Calculated properties

1. Hf1 O4 W1 (Pmmm), (010)-oriented surface, 3.4-Å-thick slab: MACE-MPA-0 (machine-learned potential) specific surface energy 1.38 J m-2
2. WGeSn (C2/m), (100) surface, 17.3 Å film: PET-OMAD-S (machine-learned potential) specific surface energy 1.13 J m-2
3. CrTaO<sub>4</sub> (chromium tantalate) (Pmn2<sub>1</sub>), (100)-oriented surface, 7.6-Å-thick slab: WC (remark: doubtful: it includes the strain energy of another functional's geometry) specific surface energy 1.53 J m-2
4. TiTaSi4 (P21/m), (010) surface, 7.2 Å film: PBE specific surface energy 1.40 J m-2
5. Co1 In2 Ni1 (P4/mmm), (110)-oriented surface, 6.6-Å-thick slab: SevenNet-l3i5 (machine-learned potential) specific surface energy 0.88 J m-2
6. MgCdS2 (R3m), (11-20) surface, 8.1 Å film: PET-OMat-S (machine-learned potential) specific surface energy 0.44 J m-2
7. Fe (Fm-3m), (001) surface, 8.5 Å film: PBE (remark: doubtful) specific surface energy 3.43 J m-2 [experiment: Fe (Im-3m): mean surface energy 2.1 J/m² (generally measured just below the melting point)]
8. C54-titanium disilicide, (001)-oriented surface, 6.4-Å-thick slab: PET-OMat-S (machine-learned potential) specific surface energy 1.73 J m-2